1. AlGaSb2 (P-4m2), substitutional Fe on the Ga site (Fe(Ga)), alloy with ordered site occupancies: r2SCAN+rVV10 Bader charge of the Fe atom (defect charge 0) 0.57 e, Bader charge of the Fe atom (defect charge -1) 0.51 e